Within DD-PBE0 on HSE06 geometries, an Os substitutional on Zr (Os<sub>Zr</sub>) in monoclinic ZrO<sub>2</sub> (charge +1, spin 3/2, about C1 symmetry, nucleus: Os with 6 O at 1.90 to 2.04 Å, part of the defect and with the most spin) (remark: transition-metal guests' couplings missed their lab check; the orbital term is left out, and may be large; the isotropic part lacks core polarization) is found to have an Os-189 anisotropic HFCC b (A∥ = a + 2b) of 5.24 MHz.
An Os substitutional on Mg (Os<sub>Mg</sub>) in rocksalt MgO (charge +1, spin 1/2, about D4h symmetry, nucleus: Os with 6 O at 2.07 to 2.14 Å, part of the defect and with the most spin) was studied in DD-PBE0 on HSE06 geometries (remark: transition-metal guests' couplings missed their lab check; the orbital term is left out, and may be large; the isotropic part lacks core polarization), where its Os-189 anisotropic HFCC b (A∥ = a + 2b) equals -86.9 MHz.
An Os substitutional on Ga (Os<sub>Ga</sub>) in zincblende GaAs (charge 0, spin 1/2, about C3v symmetry, nucleus: Os with 4 As at 2.38 to 2.40 Å, part of the defect and with the most spin) was studied in PBEsol on HSE06 geometries (remark: transition-metal guests' couplings missed their lab check; sensitive to the k-mesh; the orbital term is left out, and may be large; the isotropic part lacks core polarization), where its Os-189 anisotropic HFCC b (A∥ = a + 2b) equals 69.2 MHz.